Task: estimate the PBEsol result for the band of the Si-C stretch of CH2 bonded to C and Si (2 modes per cell) at the reacting site after the step N-H* + Si(nPr)Cl3 → N-Si(nPr)Cl2* + HCl on β-Si3N4(0001) (NH2: 6.0 nm⁻², NH: 6.0 nm⁻²) (slab model with a cell area of 1.5 nm²) (remark: not checked against measurements; the product may have lower forms; rough, from few k-points).
Answer: infrared band strength per cell, summed over the two in-plane axes 150 km/mol

Task: estimate the r²SCAN result for cubic GaSb (gallium(III) antimonide) (space group F-43m, no. 216) ([211] tensile deformation with full transverse and shear relaxation).
Answer: strain energy at 15% tensile strain 143.2 meV per atom, strain energy at 17.5% tensile strain 184.3 meV per atom, strain energy at 19.1% tensile strain 211.3 meV per atom, strain energy at 20% tensile strain 226.2 meV per atom, strain energy at 21.2% tensile strain 246.9 meV per atom and strain energy at 22.5% tensile strain 266.7 meV per atom

Q: What does PBEsol ΔSCF on r2SCAN+rVV10 geometries give for a C atom (bonded to H, O and 2 C; one of 4 alike) of intact adsorbed Zr(OiPr)4 on (101) surface of α-cristobalite SiO2 with a single-silanol density of 4.9 nm⁻² (adsorbed at a surface density of 0.61 × 10¹⁴ per cm²) (remark: not checked against measurements; at best metastable, as a reacted form is lower)?
A: The core-level C 1s binding-energy shift (relative to C bonded to H, O and 2 C in gaseous Zr(OiPr)4) is -0.39 eV.

Task: estimate the PBE0-D3(BJ)//ωB97X-D3(BJ) result for the reactant complex of the gas-phase ligand exchange NbH3Cp2 + AlCl3 → NbH3CpCl + AlCpCl2 (singlet) (remark: not checked against measurements).
Answer: ΔH_298 with respect to the isolated reactants -136.3 kJ/mol

Task: estimate the PBEsol ΔSCF on r2SCAN+rVV10 geometries result for a surface Zn atom (bonded to 4 O; 1.3 Å below the adsorbate-free surface's top heavy atom; one of 3 alike) beside reacted HCOOH (split into OH (on Zn) and CHO (on O and Zn)) on hydroxylated (0001) slab of wurtzite ZnO (bridging OH: 5.6 nm⁻²) (adsorbed at a surface density of 0.92 × 10¹⁴ per cm²) (remark: the slab has an unscreened polarization field; the slab's own field lowers the top's lines by roughly 0.2 eV against the substrate's; other products may be lower).
Answer: Zn 2p3/2 binding energy shift relative to the substrate peak 0.39 eV

Task: estimate the r2SCAN on r2SCAN+rVV10 geometries result for a surface O atom (bonded to H and 2 Al, and to W of the adsorbate; donating 2 H bonds to O; level with the adsorbate-free surface's top heavy atom; one of 2 alike) beside the adsorbed product of the step O-H* + W(NtBu)2(NMe2)2 → O-W(NtBu)2(NMe2)* + HNMe2 on hydroxylated α-Al2O3(0001) surface with 15.3 bridging OH groups per nm² (adsorbed at a surface density of 0.73 × 10¹⁴ per cm²) (remark: the product may have lower forms).
Answer: initial-state Bader charge of O (no core hole) -1.50 e, Bader charge of O with the core hole (hole charge included) -1.11 e and initial-state O 1s CLS range over like atoms (max − min) 0.23 eV

Q: What does PBEsol on r2SCAN geometries give for Au diffusion via vacancies in cubic AlIr (space group Pm-3m, no. 221) (Ir-site substitutional–vacancy pair, vacancy also on the Ir site) (remark: not checked against measurements; an upper bound; activation energies built on it missed their lab check)?
A: The migration energy for three-dimensional diffusion is 4.48 eV and the maximum saddle-point energy of the dopant-moving jumps, with the lowest dopant–vacancy pair as zero is 2.45 eV.

Q: What does rev-vdW-DF2 give for the formation of SiH2Cl* and H* from SiH3Cl* on the Co/Si-terminated CoSi(100) slab with PF3 preadsorbed at a surface density of 4.3 nm⁻² (periodic surface cell of 1.17 square nanometres) (remark: this method missed its lab check on clean surfaces' barriers; it may split as it lands)?
A: The ETS − EIS, with the adsorbed reactant as initial state is 0.11 eV.

Q: What does PBEsol on HSE06 geometries give for interstitial Ti in diamond cubic Si (space group Fd-3m) (charge 0, spin 1, about C3v symmetry, nucleus: Si with 4 Si at 2.33 to 2.36 Å, 4.8 Å from the atom with the most spin, mean of 3 alike) (remark: the ground state is unsure)?
A: The site spin magnetisation (Voronoi-cell integration) is 0.013 electrons.

Task: estimate the r²SCAN result for the recoil ejection of F from the surface of initially bare Mo(100), then modified (added F: 7.6 per nm²) (kick along the outward normal to the F atom, which has 2 F-Mo bonds to the surface and lies 0.01 Å below the highest atom, 0.79 nm² cell at 0 K) (remark: this method missed its lab check on differences between elements' cohesive energies).
Answer: unrelaxed removal energy of neutral F (all atoms fixed) 5.59 eV

Q: What does PBEsol on r2SCAN+rVV10 geometries give for a free-standing Hf0.5Zr0.5O2 slab (parent phase: monoclinic P21/c, orientation: (001), cation layers: 6) (Hf and Zr in alternate planes, 2×1 cell, bare, doped with 1 Ti for Hf per 53 Å² cell, dopants in the middle layers) (remark: not checked against measurements)?
A: The solution energy E_sol referenced to rutile-phase TiO2 and monoclinic HfO2 is 0.232 eV per Ti.

Q: What does harmonic transition-state theory on rev-vdW-DF2 give for the reaction Ni(dmap)2* → Ni(CH3N(CH3)CH2C(CH3)O)(dmap)* + H* on Al/Ni-terminated NiAl(110) precovered with 1.8 CH3CH(CH2)CH3 per nm² (1.64 nm² cell, dmap: 1-dimethylamino-2-propoxide) (remark: this method missed its lab check on clean surfaces' barriers; the barrier may be far too high, as the path may not begin at the reactant's lowest pose; any barrier to entering the layer is left out; may be too fast, as any rise to the separated fragments isn't counted)?
A: The log10 of the reactive sticking probability at 300 °C, assuming no blocking by the layer is 0.0.

Q: What does HSE06 give for Rh(Sn) in cassiterite (tin(IV) oxide) (total spin moment of 2 μB in the +1 charge state and 1 μB in the 0 charge state)?
A: The (+1/0) charge transition level above the VBM is 0.93 eV and the (+1/0) charge transition level below the CBM is 1.93 eV.

Q: What does r2SCAN ΔSCF give for an In atom (with a share of the trapped electrons; neighbours O at 2.09, 2.22, 2.25, 2.37 and 2.40 Å; nearest metal In at 2.89 Å; 3.95 Å from the defect) at interstitial H (charge -1; as a hydroxyl; nearest metals In at 2.5 Å, In at 2.5 Å, In at 2.6 Å, In at 2.9 Å and In at 2.9 Å) in amorphous In-Zn-O with In:Zn = 5:1 (remark: not checked against measurements; a learned potential made the glass; the structure isn't a minimum in HSE06; it may ionize in a larger cell; metals trap two of the electrons, and in HSE06 such forms are almost never as stable as charge +1; includes a lasting rearrangement of the glass; without the cell's charged background, about 0.2 eV higher per unit of positive charge)?
A: The core-electron binding energy shift ΔCEBE of In 3d from the In mean in the defect-free film is -0.46 eV.

Q: What does LC-ωPBE-D3(BJ)/SMD//B3LYP-D4 give for the reaction in water in which H2O2, acting with NH3, oxidizes the Ge–Si bond of GeH(SiH3)(OH)-SiH3 (a molecular model of SiGe) (stepwise oxidation by 1 molar preassociated etchant with 3 added explicit waters) (remark: this method missed its lab check; ωB97M-V's barriers for Ge and SiGe are far above those from measured etch rates)?
A: The activation free energy at 25 °C (largest rise from the reactants or any earlier minimum) is 97.6 kJ/mol and the per-bond log10 TST rate (rate in s⁻¹) for 1 M preassociated etchant at T = 25 °C is -4.3.

Task: estimate the HSE06 result for an interstitial H atom near the interface of a GeO2 layer on Ge(110) (distance to interface 2 = 1.3 Å, in a-GeO2, CN(O) = 1 at q = +1, CN(O) = 1 at q = -1) (remark: one site in one model; its rebonding leaves an atom further out short of a bond; the H stays a proton, with its electrons on the stack's own atoms; its depth differs with its charge; this method missed its lab check).
Answer: U_eff (q = 0) -0.37 eV